| Compound | Case | Functional | Remark | Result |
|---|---|---|---|---|
| decomposition of adsorbed Ir(C2H4)Cl2 to adsorbed IrCl2 and adsorbed C2H4 on the Ir(111) surface | - | optB88-vdW//rev-vdW-DF2 | this method puts whole depositions too far uphill; a bond is so stretched that an adsorbate may be little more than its pieces | reaction energy with each species adsorbed separately -0.19 eV |
| reaction SiH2I2* → SiH2I* + I* on Si-terminated PtSi(011) (axes b < a < c) precovered with 6.3 Cl per nm² | 1.58 nm² cell | rev-vdW-DF2 | not checked against measurements; the surface itself rearranges | reaction energy with each species adsorbed separately 0.28 eV |
| amorphous phase of AlN | reaction Al-N + H2 → Al-H + H-N of one molecule with one Al-N bond, at one 2.09 Å bond picked for a low transition state, with the attacked Al bonded to 4 N, and the leaving N to 4 Al at angles of 107°, 107° and 130° to the bond | rev-vdW-DF2 on r2SCAN+rVV10 geometries | the same calculation in r2SCAN+rVV10 missed its lab check on reaction energies; a learned potential made the glass; other bonds change too; the search is unsure in glasses with a metal; the molecule falls apart with no barrier | E(product) − E(empty glass) − E(free molecule) 0.24 eV |
| bare tungsten(110) | reaction Hf(OiPr)4 → C12H27HfO4* + H* (by C-H scission; Hf(OiPr)4 = tetraisopropoxohafnium) at a full inhibitor layer of bis(dimethylamino)dimethylsilane (bound by SiMe2(NMe2)2 → SiC4H12N* + C2H6N*; 1.3 per nm²), 1.48 nm² cell | rev-vdW-DF2//r2SCAN+rVV10 | not checked against measurements; the inhibitors move aside, over an unknown barrier | reaction energy from the separated reactants to the adsorbed products -0.23 eV |
| amorphous Si28B24N54C8H10 cell representing SiBCN with 8 at.% H | reaction B-C + H2O → B-OH + H-C of one molecule with one B-C bond, at one 1.55 Å bond picked as typical, with the attacked B bonded to 2 N and 1 C, and the leaving C to 2 B and 2 Si at angles of 99°, 111° and 118° to the bond | rev-vdW-DF2 on r2SCAN+rVV10 geometries | the same calculation in r2SCAN+rVV10 missed its lab check on reaction energies; the glass is a bond-switching model; this glass's gap and easiest reactions may be those of defects | E(product) − E(empty glass) − E(free molecule) -0.13 eV |
| CH3C(O)O* → CH3CO* + O* on Rh(111) | - | r2SCAN+rVV10//rev-vdW-DF2 | not checked against measurements; the slab's lower magnetic state isn't used | reaction energy with each species adsorbed separately 0.21 eV |
| a-Si3N4 surface bearing 4.3 NH2 groups and 4.3 NH groups per nm² | reaction NH2* + FC6H4NH2 → C6H5FN* + NH3, 1.16 nm² cell | ωB97M-V//r2SCAN+rVV10 | not checked against measurements; its edge-sharing tetrahedra may be unusually reactive; one patch of a glass that a learned potential made; the slab has a lower form | reaction energy from the separated reactants to the adsorbed products -0.82 eV; reaction energy to the fully separated products, referenced to the separated reactants -0.32 eV; desorption energy of the gaseous by-product 0.51 eV |
| the reaction CH3CH2CH2* → CH3CHCH2* + H* on Mo(321) | - | rev-vdW-DF2 | not checked against measurements | reaction energy with each species adsorbed separately -0.41 eV |
| amorphous SiO2 with 4.1 OH per nm² | reaction OH* + Si(nBu)(OH)3 → C4H11O3Si* + H2O (Si(nBu)(OH)3 = butyltrihydroxysilane), 1.45 nm² cell | ωB97M-V//r2SCAN+rVV10 | not checked against measurements; one patch of a glass that a learned potential made; the reference surface relaxed to a lower form; the slab has a lower form | reaction energy from the separated reactants to the adsorbed products -0.84 eV; reaction energy to the fully separated products, referenced to the separated reactants -0.68 eV; desorption energy of the gaseous by-product 0.16 eV |
| bare ruthenium(0001) | reaction Ti(NMe2)4 → C8H23N4Ti* + H* (by C-H scission; Ti(NMe2)4 = tetrakis(dimethylamido)titanium) at a full inhibitor layer of acetylacetone (enol) (bound by Hacac → C5H7O2* + ½ H2; 2.5 per nm²), 1.57 nm² cell | r2SCAN+rVV10 | not checked against measurements; a product has no bond to the surface, and might desorb; the inhibitors move aside, over an unknown barrier | reaction energy from the separated reactants to the adsorbed products 0.13 eV |
| SiH2CH3* → SiHCH3* + H* on Ni(111) | - | r2SCAN+rVV10//rev-vdW-DF2 | not checked against measurements | reaction energy with each species adsorbed separately -0.22 eV |
| pristine (100) surface of TiN | reaction RuCp2 → C10H9Ru* + H* (by C-H scission, on the surface's metal atoms; RuCp2 = bis(cyclopentadienyl)ruthenium) at a full inhibitor layer of aniline (bound by aniline → C6H6N* + ½ H2; 4.5 per nm²), less one molecule per cell,, 1.78 nm² cell | r2SCAN+rVV10 | not checked against measurements; other bonds change too | reaction energy from the separated reactants to the adsorbed products -0.21 eV |
| hydrogen-covered Si(001)-(2×1) surface, apart from the reaction site, with one gallium atom directly underneath that site | reaction Cl* + H* → HCl(g) (recombinative desorption) at the two atoms of one dimer (Si-Cl and Si-H), 2.36 nm² cell | HSE06-D3(BJ)//r2SCAN+rVV10 | not checked against measurements | ΔE to the non-interacting products (reaction energy) 2.14 eV; surface reaction energy excluding product desorption 1.90 eV; desorption energy of the gaseous product 0.24 eV |
| H-covered Si(001)-(2×1) with rebonded SB step edges, apart from the reacting sites | reaction C2H2(g) → C2H2* (addition to dangling bonds; one C atom bonds to each site) at two neighbouring rebonded atoms at a step's foot (bare Si and bare Si), 4.73 nm² cell | r2SCAN+rVV10 | not checked against measurements | reaction energy relative to the separated reactants -3.35 eV |
| reaction Co(Cp)* → Co(cyclo[CCHCHCHCH])* + H* on Co(0001) | - | optB88-vdW//rev-vdW-DF2 | this method puts whole depositions too far uphill | reaction energy with each species adsorbed separately 0.28 eV |
| cleavage of hydrogen from surface-bound AlH3Cl, with AlH2Cl and H both staying adsorbed, on RuAl(100) terminated by aluminum | - | optB88-vdW//rev-vdW-DF2 | this method puts whole depositions too far uphill | reaction energy with each species adsorbed separately 0.51 eV |
| CH3N(CH2)CHCHN(CH3)CH3* -> CH3N(CH2)CHCHN(CH2)CH3* + H* on δ-Ni2Si(100) with Ni termination, in the b < a < c setting | - | optB88-vdW//rev-vdW-DF2 | not checked against measurements | reaction energy with each species adsorbed separately 0.13 eV |
| hydroxyl-terminated α-Al2O3(0001) with 15.3 bridging OH groups per nm² | etch step *Al + *OH + HBr(g) → *Al-Br + H2O(g) (HBr turning OH into H2O), 1.37 nm² cell | r2SCAN+rVV10 | not checked against measurements | energy of the separated products relative to the separated reactants 0.34 eV; energy of reaction at the most favorable site found, from isolated reactants to desorbed products 0.34 eV |
| the reaction SiI2* → SiI* + I* on Si-terminated C54-TiSi2(111) | - | r2SCAN+rVV10//rev-vdW-DF2 | not checked against measurements | reaction energy with each species adsorbed separately -0.12 eV |
| the reaction cyclo[CCCHCHCH]* → CHCHCHCC* on Ni/Si-terminated NiSi(111) precovered with 13.0 Si per nm² | 1.16 nm² cell | RPBE//rev-vdW-DF2 | not checked against measurements | reaction energy with each species adsorbed separately 1.18 eV |
| the reaction SiCl2I* → SiClI* + Cl* on Si-terminated CoSi2(111) | - | optB88-vdW//rev-vdW-DF2 | not checked against measurements | reaction energy with each species adsorbed separately 0.10 eV |
| SiBrCl* → SiCl* + Br* on Si-terminated HfSi(210) (b < c < a) | - | RPBE//rev-vdW-DF2 | not checked against measurements | reaction energy with each species adsorbed separately -0.35 eV |
| CH3O(ads) → CH3(ads) + O(ads) on IrAl(110) with mixed Al/Ir termination | - | optB88-vdW//rev-vdW-DF2 | not checked against measurements | reaction energy with each species adsorbed separately -0.31 eV |
| cleavage of hydrogen from surface-bound N(CH3)2, with CH3NCH2 and H both staying adsorbed, on NiSi2(111) terminated by silicon | - | r2SCAN+rVV10//rev-vdW-DF2 | not checked against measurements | reaction energy with each species adsorbed separately 0.58 eV |